Computed values

| formula | symmetry | case | theory | remark | result |
|---|---|---|---|---|---|
| Si-doped (11-24)[1-100] symmetric tilt GB in hcp Ru | - | areal solute density 1/0.65 nm⁻² | GGA-PBEsol | the same calculation in r2SCAN missed its lab check | segregation energy at the most stable site, relative to a substitutional site in bulk Ru (negative = favorable segregation) -1.16 eV |
| rearranged OH-bearing amorphous Al2O3 surface at an adsorbed HCl coverage of 0.9 nm⁻² | - | 1.11 nm² surface cell | r²SCAN+rVV10 | a rebuilt layer, which a real surface needn't reach; one patch of a glass that a learned potential made | VBM of the upper half of the slab vs. vacuum -6.82 eV; vacuum-referenced CBM projected on the upper half of the slab -2.45 eV |
| bulk crystalline lead acetylacetonate [Pb(acac)2] | - | molecular crystal, sp. gr. P21/c, Z(primitive) = 4 | r²SCAN+rVV10//rev-vdW-DF2 | the same calculation in rev-vdW-DF2 missed its lab check on differences between like compounds; melting and decomposition are ignored | log₁₀[p_vap(25 °C)/Pa] -5.5; log₁₀[p_vap(100 °C)/Pa] -0.9; log₁₀[p_vap(150 °C)/Pa] 1.2; log₁₀[p_vap(200 °C)/Pa] 2.9; sublimation point at 1 Torr 450 K |
| initially bare Cu(111), after adsorbing 6.1 I per nm² | - | 0.66 nm² cell | r²SCAN+rVV10 | from a provisional projection | initial-state average ICOHP of the back bonds to Cu left unbroken, for surface Cu that gains 1 added I neighbours -0.86 eV; average back-bond ICOHP to Cu after surface modification (unbroken bonds, surface Cu with 1 added I) -0.84 eV |
| amorphous In-Ga-Zn oxide (In:Ga:Zn = 3:1:1) | - | O atom (bonded to 2 In and 2 Zn; 3.17 Å from the defect) at an O vacancy (charge 0; the missing O was bonded to 4 In; nearest metals In at 1.9 Å, In at 2.0 Å, In at 2.6 Å, In at 2.6 Å and In at 3.6 Å) | LAK on r²SCAN geometries | such values missed their lab check; a learned potential made the glass | oxygen-17 quadrupolar coupling C_Q -2.53 MHz |
| monoclinic HfO2 | - | point defect C(O), 4-fold Hf-coordinated O site, mean distance 2.20 Å, total magnetic moment 0 μB for q = 0 and 1 μB for q = -1 | HISS | one charge is never the lowest (negative U); a lower electronic state was found; the carrier changes its orbital on the way; one vibration describes it poorly; from an extrapolated curve; such barriers missed their lab check, and real ones can be far lower | classical barrier for electron capture at charge state 0 (configuration-coordinate diagram) 0.03 eV; E_b (Marcus), electron capture, q = 0 0.01 eV |
| fluorine-terminated m-ZrO2(-111) with a F surface density of 18.0 nm⁻² | - | reaction Zr* + 4 F* + HNMe2(g) → Zr vacancy + ZrF3(NMe2)(g) + HF(g) at a top Zr atom (originally bonded to already come out onto the surface, 6.4 Å from its site, and has 6 F), rebuilt surface, 1.33 nm² simulation cell | RPBE//r²SCAN+rVV10 | r2SCAN+rVV10 missed its lab check on which materials etch; the surface has many rebuilt forms, and lower ones may exist; the surface is metastable, as it has a lower form | ΔE_overall per atom removed 2.10 eV |
| OH/NH-terminated β-Si3N4(0001) (6.0 and 6.0 nm⁻², respectively) | - | recoil ejection of H from the surface, hydrogen at a depth of 0.07 Å from the slab's highest atom, attached through 1 H–O bond, recoiling perpendicularly outward, 0 K, 1.50 nm² cell | r²SCAN molecular dynamics | not checked against measurements | threshold recoil energy 7.31 eV; threshold recoil energy / frozen-atom removal energy 1.42 |
| gas-phase reaction Se(OH)2 → Se(OH) + OH | - | - | a collision-limit estimate on r²SCAN-D4//PBE0-D3(BJ) | not checked against measurements | log10 of an upper bound on the high-pressure rate constant in s⁻¹ at 200 °C -13.0; log10 of an upper bound on the high-pressure rate constant in s⁻¹ at 300 °C -7.6; log10 of an upper bound on the high-pressure rate constant in s⁻¹ at 400 °C -3.9 |
| ZrO2 + 6.25 at.% Ge (cation basis), orthorhombic Pbca, antipolar | - | epitaxial constraint: polar phase (001), biaxial strain +1%, orientation of lowest energy for this phase, 1 SQS, Zr30Ge2O64 | DFT-LDA | not checked against measurements | energy relative to the polar orthorhombic Pca2_1 film 15.4 meV per formula unit |
| non-crystalline InGaZnO4 formed by cooling at 3 kelvin per picosecond | - | O atom (bonded to 1 In, 1 Ga and 2 Zn; 2.80 Å from the defect) at an O vacancy (charge 0; the missing O was bonded to 1 In, 1 Ga and 2 Zn; nearest metals Zn at 1.7 Å, Ga at 1.8 Å, Zn at 2.3 Å, In at 2.4 Å and Zn at 2.9 Å) | r2SCAN meta-GGA | not checked against measurements; a learned potential made the glass; with the core hole its sign may differ | initial-state O 1s core-level binding energy shift relative to the O average in the defect-free film 0.66 eV; O 1s binding energy shift in the initial-state approximation, relative to the same atom without the defect 0.35 eV |
| Ni2Si | Pnma | - | r²SCAN + defect scattering theory | not checked against measurements | Δρ_0 per at.% excess Ni, Ni_Si antisite-compensated, dilute limit 18.8 micro-ohm cm; dilute-limit defect resistivity per at.% of excess Si, compensated by vacancies on the Ni 4c site whose nearest neighbour is Si, 2.29 Å away 30.0 micro-ohm cm |